Computed values

According to rev-vdW-DF2, the band of the rock of CH3 bonded to N (the 2nd highest in wavenumber of 4 such; one mode per cell) at the reacting site after the step SiMe3(NMe2) → SiMe3* + NMe2* on bare AlN(10-10) (lateral cell size 0.9 nm²) (remark: not checked against measurements; the product may have lower forms) has an absolute IR intensity A per cell (E-field perpendicular to the surface) of 0.9 km/mol.
At the LAK + Boltzmann transport with a constant relaxation time level, Ga3 Hf3 Nb2 in P6_3/mcm (structure optimized with r2SCAN) (remark: the same calculation in r2SCAN missed its lab check on Hall coefficients for a constant mean free path; a component's sign depends on the scattering that is assumed) shows an ordinary Hall coefficient R0 at 295 K in a weak field parallel to a (negative for electron-like carriers) of -3.34 ×10⁻¹⁰ m³/C, a RH (ordinary, B → 0, B ∥ c, T = 295 K, negative if electron-like) of 3.40 ×10⁻¹⁰ m³/C and a directionally averaged low-field Hall coefficient R0 at T = 295 K of -1.09 ×10⁻¹⁰ m³/C.
According to PBEsol + defect scattering theory, substitutional B (B_Ni) in the off-centre configuration in Ni2 Si1 in Pnma (4c nickel site, first neighbor a silicon atom 2.29 Å away) (remark: not checked against measurements; a host atom left its site as it relaxed; another form has nearly the same energy) has a direction-averaged residual resistivity per atomic percent in the dilute limit of 29.4 μΩ cm per at.%.
According to scalar-relativistic r²SCAN, the Ni + I system (two neutral atoms in free space) (spin-polarized (unrestricted), lowest state found) has a net number of unpaired spins at a separation of 0.8 Å of 1, a net number of unpaired spins at a separation of 0.9 Å of 1, a net number of unpaired spins at a separation of 1 Å of 1, a net number of unpaired spins at a separation of 1.1 Å of 1, a net number of unpaired spins at a separation of 1.2 Å of 1 and a net number of unpaired spins at a separation of 1.3 Å of 1.
According to r²SCAN+rVV10, an NbOI2-type monolayer of NbOI2 (at +2% biaxial strain, uniform polarization reversal at fixed lattice, s is the path length over all atoms) (remark: not checked against measurements) has a polar displacement of the metals along the metal-oxygen chain axis at s = 0.07 Å of 0.18 Å, a polar displacement of the metals along the metal-oxygen chain axis at s = 0.13 Å of 0.14 Å, a polar displacement of the metals along the metal-oxygen chain axis at s = 0.21 Å of 0.09 Å, a polar displacement of the metals along the metal-oxygen chain axis at s = 0.31 Å of 0.02 Å and a polar displacement of the metals along the metal-oxygen chain axis at s = 0.38 Å of 0.00 Å.
According to r2SCAN meta-GGA, the recoil ejection of H from the surface of clean Ru(0001) surface after addition of 4.0 H/nm² (momentum imparted along the outward normal to the topmost atom, H, held to the surface by 3 H-Ru bonds, 0.76 nm² surface cell at 0 K) (remark: this method missed its lab check on differences between elements' cohesive energies) has an energy cost of removing a neutral hydrogen atom with all atomic positions fixed of 3.02 eV.
According to r²SCAN+rVV10, the rutile polymorph of TiO2 (epitaxial (001) film fully strained on a WO2 substrate, I-4 phase, parent rutile axes a ≤ b) (remark: this method missed its lab check; r2SCAN+rVV10 missed a lab check of how strain shifts anatase's soft mode; undoped rutile TiO2 comes out much too soft) has a soft TO mode frequency for E ∥ a of 143 cm-1, a frequency of the b-polarised soft phonon of 143 cm-1, a soft TO mode frequency for E ∥ c of 211 cm-1, a relative weight of the soft mode in the phonon part of the permittivity (E ∥ a) of 0.45, a soft-mode dielectric strength normalised to the sum over all polar phonons (E ∥ b) of 0.45 and a relative contribution of the soft mode to the lattice dielectric constant along c of 0.42.
According to HSE06 on r²SCAN geometries, an In atom (with a share of the trapped electrons; neighbours O at 2.21, 2.21, 2.24 and 2.29 Å; nearest metal In at 3.14 Å; 1.76 Å from the defect) at an O vacancy (charge 0; the missing O was bonded to 3 In; nearest metals In at 1.8 Å, In at 1.9 Å, In at 2.3 Å, Ga at 3.2 Å and Zn at 3.6 Å) in amorphous InGaZnO4 with a low mass density of 4.75 g cm⁻³ (remark: such values missed their lab check, which had only other elements; a learned potential made the glass) has a QCC C_Q for In-115 of -123 MHz and an electric field gradient asymmetry parameter of 0.34.